Computed values

With HSE06+D3(BJ), we obtain for a two-dimensional structure of SnGeBi4Se8 (remark: doubtful) an IP of 6.00 eV.

Calculations on a two-dimensional structure of tungsten disulfide with DFT-PBEsol yield an IP of 5.74 eV.

Calculations on a sheet of InSe with DFT-r2SCAN yield an IP of 6.22 eV.

Calculations on a sheet of BiSb3SeTe5 (+2% uniaxial strain in its plane, at right angles to a shortest lattice vector) with DFT-PBEsol (remark: doubtful) yield an IP of 5.00 eV.